First-principles data

| Crystal | Symmetry | System | Theory | Remark | Result |
|---|---|---|---|---|---|
| D019 Fe3Sn | P63/mmc | W substituting for Sn, 1 in 6 | HSE | - | N(E) within ~0.4 eV of EF 0.387 states/eV per atom; spin polarization ratio near the Fermi energy -28.97 %; net spin magnetic moment per cell 52.01 μ_B; highest spin moment of any atom 3.147 μ_B |
| Gd3GaO | Pm-3m | - | r2SCAN-L | doubtful: the average over energy may be far from the value at the Fermi level itself, and can even change the other way | N(E) within ~0.4 eV of EF 1.226 states/eV per atom |
| Co2Pt3Ni | P-3 | neutral Pt monovacancy (V(Pt)), supercell size: 36 atoms | HSE | doubtful: the cells may be in different spin or electronic states, so their differences needn't come from the stated change | N(E) within ~0.4 eV of EF 0.281 states/eV per atom; spin polarization ratio near the Fermi energy -0.01 %; net spin magnetic moment per cell 38.48 μ_B; highest spin moment of any atom 2.434 μ_B |
| Ag | Fm-3m | Re substituting for Ag, 1 in 27 | r2SCAN+rVV10 | doubtful | N(E) within ~0.4 eV of EF 0.317 states/eV per atom; net spin magnetic moment per cell 2.497 μ_B; highest spin moment of any atom 2.130 μ_B |
| ZrBi | P2_13 | (001) facet, film thickness 8.6 Å | r2SCAN+rVV10+SOC | - | N(E) within ~0.4 eV of EF 0.608 states/eV per atom |
| Ti3Se4 | P6_3/m | Ga atom occupying a Ti lattice site (Ga(Ti)), 5.56% Ga doping | r²SCAN | - | N(E) within ~0.4 eV of EF 0.638 states/eV per atom |
| W3VS6Se2 | Imm2 | neutral Se-on-W antisite (next to 6 S), 24-atom cell | optB88-vdW | - | N(E) within ~0.4 eV of EF 0.285 states/eV per atom |
| Y6In3O2 | I4/mmm | - | HSE | - | N(E) within ~0.4 eV of EF 0.385 states/eV per atom |
| In6GaSb7 | C2/m | Sn substituting for In (site 1 of 3), 1 in 18 | HSE | - | N(E) within ~0.4 eV of EF 0.523 states/eV per atom |
| VAl12 | Im-3 | - | HSE | - | N(E) within ~0.4 eV of EF 0.406 states/eV per atom |
| TiRhCu2 | P4/mmm | neutral Cu monovacancy (V(Cu)), supercell size: 32 atoms | GGA-PBEsol | - | N(E) within ~0.4 eV of EF 0.857 states/eV per atom |
| Y4Ir4Ga | C2/m | neutral Ga-on-Ir antisite (Ga(Ir)) (10-fold site), supercell size: 27 atoms | TM | - | N(E) within ~0.4 eV of EF 0.628 states/eV per atom |
| NbSi4C5 | I-4m2 | N atom occupying a C lattice site (N(C)) (site 2 of 3), substitution level 1/25 | r²SCAN | - | N(E) within ~0.4 eV of EF 0.309 states/eV per atom |
| Ba2Ga3Si | Fmmm | Ge atom occupying a Si lattice site (Ge(Si)), substitution level 1/4 | optB88-vdW | - | N(E) within ~0.4 eV of EF 0.488 states/eV per atom |
| La6Ge2AsTe3 | P-1 | neutral Ge interstitial, 36-atom cell | HSE | - | N(E) within ~0.4 eV of EF 0.244 states/eV per atom |
| KTlAu2Te2 | P-3m1 | neutral Au monovacancy (V(Au)), supercell size: 24 atoms | optB88-vdW | - | N(E) within ~0.4 eV of EF 0.191 states/eV per atom |
| γ-TiAl | P4/mmm | Na substituting for Ti, 1 in 16 | optB88-vdW | - | N(E) within ~0.4 eV of EF 0.876 states/eV per atom |
| CoNiAs | Pnma | neutral As monovacancy (V(As)), supercell size: 24 atoms | r²SCAN | - | N(E) within ~0.4 eV of EF 0.642 states/eV per atom; spin polarization ratio near the Fermi energy -20.16 %; net spin magnetic moment per cell 4.347 μ_B; highest spin moment of any atom 1.585 μ_B |
| La3CoAl3Sn2 | P31m | neutral La monovacancy (V(La)), supercell size: 27 atoms | r²SCAN | - | N(E) within ~0.4 eV of EF 0.490 states/eV per atom |
| Pt8Al21 | I4_1/a | Co atom occupying a Pt lattice site (Co(Pt)) (10-fold site), substitution level 1/16 | HSE | - | N(E) within ~0.4 eV of EF 0.174 states/eV per atom |
| Sc4AgCu | P4/mmm | Cd atom occupying a Cu lattice site (Cd(Cu)), substitution level 1/4 | HSE | - | N(E) within ~0.4 eV of EF 0.725 states/eV per atom; spin polarization ratio near the Fermi energy 4.73 %; highest spin moment of any atom 0.528 μ_B |
| Mn3IrPt11Ga | P4mm | - | mTASK | - | N(E) within ~0.4 eV of EF 0.613 states/eV per atom; spin polarization ratio near the Fermi energy 9.15 %; highest spin moment of any atom 4.357 μ_B |
| Ca2MgNi2O6 | Amm2 | - | GGA-PBEsol | - | N(E) within ~0.4 eV of EF 0.385 states/eV per atom; spin polarization ratio near the Fermi energy 12.08 %; highest spin moment of any atom 0.640 μ_B |
| SrAl2Ge2 | Fmmm | - | GGA-PBEsol | - | N(E) within ~0.4 eV of EF 0.248 states/eV per atom |
| La2CuO4 | Cmce | - | MVS | - | N(E) within ~0.4 eV of EF 0.146 states/eV per atom |
| CaYPd5Si2 | P4/mmm | neutral Pd self-interstitial (Pd(i)), supercell size: 36 atoms | HSE | - | N(E) within ~0.4 eV of EF 0.333 states/eV per atom |
| Ni7Sn8 | P2/m | neutral Ni vacancy (site 1 of 5), 30-atom cell | GGA-PBEsol | - | N(E) within ~0.4 eV of EF 0.433 states/eV per atom |
| BaPdGe2 | R-3m | - | AM05 | - | N(E) within ~0.4 eV of EF 0.336 states/eV per atom |
| Zn15In | P-6m2 | - | r²SCAN | - | N(E) within ~0.4 eV of EF 0.195 states/eV per atom |
| rock-salt ScS | - | - | OFR2 | - | N(E) within ~0.4 eV of EF 0.539 states/eV per atom |
| Mg5Zr2Ta2 | Immm | - | HSEsol | - | N(E) within ~0.4 eV of EF 0.472 states/eV per atom; mixing energy relative to Mg5Zr4 and Mg5Ta4 in the I4/mmm structure 22.78 meV/atom |
| NiCu6Zn | P4/mmm | Ag substituting for Cu (site 1 of 2), 1 in 24 | r2SCAN+rVV10+SOC | - | N(E) within ~0.4 eV of EF 0.352 states/eV per atom |